DFT results

InAlAs<sub>2</sub> (R3m), temperature: 300, grain: 20, mass of: In, mass: 69.7 | Boltzmann equation in the hybrid HSE06, with In's mass set to 69.7 | κ<sub>l</sub>,avg (grain size 20 nm, T = 300 K, BTE/HSE06, mass of one species changed) 5.22 W/mK
ZnAlSbTe (R3m), temperature: 300, grain: 20, mass of: Al, mass: 114.8 | Boltzmann equation in the hybrid HSE06, with Al's mass set to 114.8 | κ<sub>l</sub>,avg (grain size 20 nm, T = 300 K, BTE/HSE06, mass of one species changed) 3.07 W/mK
pyrochlore yttrium digermanate, temperature: 300, grain: 20, mass of: O, mass: 16.5 | Boltzmann equation in the hybrid HSE06, with O's mass set to 16.5 | κ<sub>l</sub>,avg (grain size 20 nm, T = 300 K, BTE/HSE06, mass of one species changed) 2.79 W/mK
Zn4Se3S (P-43m), temperature: 300, grain: 20, mass of: S, mass: 16.0 | Boltzmann equation in the hybrid HSE06, with S's mass set to 16 | κ<sub>l</sub>,avg (grain size 20 nm, T = 300 K, BTE/HSE06, mass of one species changed) 3.33 W/mK